We ran DD-PBE0 on HSE06 geometries on Zn on Al's site next to interstitial H in alpha-Al2O3 (R-3c) (charge +2, spin 1, about C1 symmetry, nucleus: Al with 6 O at 1.83 to 2.02 Å, 2.0 Å from the atom with the most spin) (remark: the isotropic part lacks core polarization) and found that its isotropic ²⁷Al HFCC is -12.9 MHz and its ²⁷Al anisotropic hyperfine constant b (A∥ = a + 2b) is -0.51 MHz.

We ran RPBE at r2SCAN's lattice on a native nitrogen interstitial paired with a native nitrogen interstitial in 2H-aluminium nitride (charge -2, Cs symmetry) and found that its shortest N–N bond length at the defect is 1.529 Å and its 2nd-shortest N-N bond length at the defect is 1.547 Å.

When the band of the C-C stretch of CH2 bonded to C and Ir (one mode per cell) at the reacting site after the step Ru(EtCp)2 → C14H17Ru* + H* (Ru(EtCp)2 dissociates at a C-H bond of an ethyl's CH3) on pristine Ir(111) slab (1.0 nm² cell) is calculated with rev-vdW-DF2 (remark: not checked against measurements; the product may have lower forms), the IIR per cell (E ⊥ surface) is 0.3 km/mol.

When an isolated Li atom on suspended defect-free single-layer 2H-WSe2, strained 2% biaxially in tension (where it lands, in a periodic sheet of 81 atoms) is calculated with HSE06+rVV10 on r2SCAN+rVV10 geometries (remark: the spin state depends on the k-mesh), the highest occupied molecular orbital (HOMO) energy with respect to the vacuum on the atom's side of the sheet is -3.75 eV and the LUMO energy relative to the vacuum level on the atom's side is -3.49 eV.

We ran HSE06 on r2SCAN geometries on a Ga atom (bonded to 4 O; 3.62 Å from the defect) at interstitial H (charge -1; as H on metal; nearest metals Ga at 1.6 Å, Ga at 2.7 Å, Ga at 3.2 Å, Ga at 3.2 Å and Zn at 3.4 Å) in amorphous oxide of Ga and Zn in the atomic ratio 5:1 (remark: such values missed their lab check; a learned potential made the glass; usually not the lowest form at this charge; includes a lasting rearrangement of the glass) and found that its ⁷¹Ga quadrupole coupling C_Q (eQV_zz/h) is 19.7 MHz.

When a substitutional indium impurity at the tin site paired with an oxygen-site vacancy in α-tin(II) oxide (P4/nmm) (charge -1, atom: Sn with 3 O at 2.24 to 2.29 Å, 2.1 Å from the defect) is calculated with HSE06 ΔSCF on r2SCAN geometries (remark: such values missed their lab check, which had only other elements), the Sn 3d BE shift vs. pristine crystal is -0.76 eV.

When a substitutional aluminum impurity at the silicon site paired with a substitutional gallium impurity at the silicon site in alpha-quartz silicon(IV) oxide (P3221) (charge -1, spin 1/2, about C1 symmetry, nucleus: O with 1 Al at 1.82 Å and 1 Ga at 1.90 Å, with the most spin) is calculated with hybrid DFT (HSE06), the ¹⁷O isotropic hyperfine coupling constant is -47.6 MHz, the axial component of the ¹⁷O hyperfine tensor, (A∥ − A_iso)/2 is -134 MHz, the ¹⁷O nuclear quadrupole coupling e²Qq/h is -15.2 MHz, the nuclear quadrupole coupling asymmetry η is 0.38, the spin-up minus spin-down electron count in the atom's Voronoi cell is 0.921 electrons and the PAW-sphere s spin population of the atom is 0.013 electrons.

When the etch step (*Ge)(*Si)SiCl2 + HCl(g) → (*Ge)SiCl3 + *SiH (HCl breaking the Si-Si back bond; once the site has reacted with 1 HCl) on Si0.5Ge0.5(100)-(2×1):Cl (one Cl per dimer atom) (1.22 nm² cell) is calculated with r2SCAN+rVV10 (remark: includes the strain of a crowded layer; one random arrangement of the alloy; other bonds change too), the outward dipole moment of the cell with the products adsorbed, relative to the unreacted surface is 0.05 e Å.

When the B step (close-packed, with a triangular microfacet) on the (111) surface of NiSi2 (fluorite structure, unreconstructed, one layer high) is calculated with LDA on rescaled PBEsol geometries (remark: not checked against measurements; not converged with the slab's thickness or the k-mesh; not resolved from the numerical error), the A in the step energy per length β(w) = β0 + A/w² (w = terrace width) is 252 meV Å.

When an antiparallel bilayer of GaSe-type AlSe in AbbA BaaB stacking (sites lettered from the bottom, anions in capitals) is calculated with DFT (LDA) (remark: not checked against measurements), the calculated energy band gap is 1.50 eV.

We ran harmonic transition-state theory on optB88-vdW//rev-vdW-DF2 on the reaction Si2H6* → SiH3SiH2* + H* on Ru/Si-terminated CsCl-type RuSi(110) precovered with 13.4 O per nm² (0.97 nm² cell) (remark: the same calculation in rev-vdW-DF2 missed its lab check on clean surfaces' barriers; the layer has a lower arrangement that the search missed; the saddle has no imaginary mode on a rigid slab; the surface itself rearranges; may include a further rebuilding of the surface; any barrier to entering the layer is left out; DFT didn't follow the whole path) and found that its log10 of the reactive sticking coefficient at 300 °C, neglecting site blocking by the layer is -2.1.

We ran PBEsol on r2SCAN geometries on an added Mo atom in a-WO3 (charge +6, mean over cells) (remark: not checked against measurements; a learned potential made the glass; a saddle is unconfirmed; a lower path may be missing; the glass settles at the lowest site, which raises the barrier) and found that its ΔE‡ for 10 Å migration from the lowest-energy site is 3.18 eV.

When an O atom (bonded to 2 In, 1 Ga and 1 Zn; 3.18 Å from the defect) at interstitial H (charge -1; as a hydroxyl; nearest metals In at 2.6 Å, Zn at 2.6 Å, Zn at 2.6 Å, In at 2.7 Å and In at 2.8 Å) in amorphous multicomponent oxide with In, Ga and Zn cations in a mole ratio of 2:1:2 is calculated with DFT (r2SCAN) (remark: not checked against measurements; a learned potential made the glass; it may ionize in a larger cell; metals trap two of the electrons, and in HSE06 such forms are almost never as stable as charge +1; without the cell's charged background, about 0.2 eV higher per unit of positive charge; with the core hole its sign may differ), the O 1s binding energy shift without final-state effects, relative to the O average in the defect-free film is -0.36 eV and the defect-induced initial-state shift in the O 1s binding energy of the same atom is 0.00 eV.

We ran RPBE on r2SCAN geometries on vacancy-assisted osmium migration in hexagonal zirconium boride (P6/mmm) (on Zr's site, paired with a vacancy of Zr, rich limits set by the pure elements or spontaneous vacancies, ignoring other compounds) (remark: the same calculation in r2SCAN missed its lab check; may not be converged with the cell's size; diffusion in real samples may be far faster) and found that its activation energy for diffusion including vacancy formation in the zirconium-rich limit is 9.26 eV and its activation energy for diffusion including vacancy formation in the boron-rich limit is 6.27 eV.

We ran DFT (r2SCAN) on an In atom (with a share of the trapped electrons; neighbours O at 2.06, 2.21, 2.22 and 2.24 Å; nearest metal In at 3.01 Å; 1.94 Å from the defect) at an O vacancy (charge 0; the missing O was bonded to 3 In; nearest metals In at 1.8 Å, In at 1.9 Å, In at 2.4 Å, Zn at 3.0 Å and In at 3.8 Å) in amorphous oxide of In and Zn in the atomic ratio 5:1 (remark: such values missed their lab check, which had only other elements; a learned potential made the glass) and found that its ¹¹⁵In NMR quadrupolar coupling parameter C_Q is -138 MHz and its asymmetry parameter of the nuclear quadrupole interaction is 0.66.

We ran RPBE ΔSCF on r2SCAN+rVV10 geometries on a Sb atom (bonded to 3 Cu of the surface) of reacted SbI3 (split into Sb (on Cu) and 3 × I (on Cu)) on pristine copper (111) substrate (coverage 1.14 per nm²) (remark: not checked against measurements; other products may be lower) and found that its shift in Sb 3d5/2 core ionisation energy (binding energy plus adsorbate-free surface work function) relative to antimony attached to 3 I in SbI3 gas is -4.69 eV.

When the gas-phase dissociative ionization e⁻ + CoFCl(tmeda) → CoCl(tmeda) + F⁺ + 2 e⁻ (tmeda: tetramethylethylenediamine) is calculated with B2GP-PLYP-D3(BJ)//ωB97X-D3(BJ) (remark: not checked against measurements), the thermodynamic energy threshold E_thr at 0 K is 22.26 eV.

We ran PBEsol ΔSCF on r2SCAN+rVV10 geometries on a C atom (in C4H10N; bonded to N and 3 C) of the adsorbed product of the step SiH2(NHtBu)2 → SiH2(NHtBu)* + NHtBu* on clean TiN(100) (coverage 0.86 per nm²) (remark: not checked against measurements; the program warned about the relaxation's electronic state; the product may have lower forms; the hole is probably overscreened in this small cell) and found that its core-level C 1s binding-energy shift (relative to C bonded to N and 3 C in gaseous SiH2(NHtBu)2, after adding the adsorbate-free surface's work function) is -1.67 eV.

When a 5-atom Re cluster on bare β-Si3N4(0001) (unreacted with the surface) is calculated with DFT (PBEsol) (remark: the same calculation in r2SCAN+rVV10 missed its lab check; the surface is metastable, as it has a lower form; the flat form isn't level), the energy change on going from the flat-lying to the heaped or upright form is 0.12 eV.

When a surface Rh atom (bonded to 9 Rh, and to Cl of the adsorbate; level with the adsorbate-free surface's top heavy atom; one of 6 alike) beside intact adsorbed MoOCl4 on pristine rhodium (111) substrate (coverage 1.01 per nm²) is calculated with PBEsol ΔSCF on r2SCAN+rVV10 geometries (remark: its lab check passed, but had no case like this; at best metastable, as a reacted form is lower), the Rh 3d5/2 BE (vs. EF, one-point calibration to experiment) is 306.87 eV and the XPS chemical shift of Rh 3d5/2 from the substrate component is -0.35 eV.

When Cd migration by the vacancy mechanism in RuTi (Pm-3m) (on Ru's site, paired with a vacancy of Ru, rich limits set by the pure elements or spontaneous vacancies, ignoring other compounds) is calculated with RPBE on r2SCAN geometries (remark: the same calculation in r2SCAN missed its lab check; an upper bound; diffusion in real samples may be far faster), the activation energy for diffusion including vacancy formation in the ruthenium-rich limit is 6.19 eV and the activation energy for diffusion including vacancy formation in the titanium-rich limit is 4.70 eV.

When a freestanding (100) film of cubic-phase CeO2 (fluorite, space group Fm-3m) with a thickness of 6 cation layers (with 3 HF taken up on each face per 29 Å² cell) is calculated with HSE06 on r2SCAN+rVV10 geometries (remark: not checked against measurements), the specific surface energy (mean of both faces, relative to the crystal and free HF at 0 K) is -1.10 J/m^2, the energy relative to bulk cubic fluorite (Fm-3m) and free HF at 0 K is -337.8 meV per cation and the [E(slab + n HF) − E(bare slab) − n E(HF)]/n is -1.615 eV.

We ran DFT (r2SCAN) on Pt on Ga's site in zinc-blende GaP (F-43m) (remark: this charge state isn't settled) and found that its Pt–P nearest-neighbour bond length for charge -1 is 2.31 Å and its Δr(Pt) from the lattice site, q = -1 is 0.15 Å.

We ran DFT (r2SCAN) on an ordered alloy with As on 1 of 16 Ge sites in Ge (Fd-3m) (neutral Ge15As cell of symmetry F-43m, in shear on (111) along [11-2], other stresses relaxed) and found that its stored elastic energy under 38.5% shear deformation is 210.7 meV atom⁻¹ and its stored elastic energy under 42% shear deformation is 238.7 meV atom⁻¹.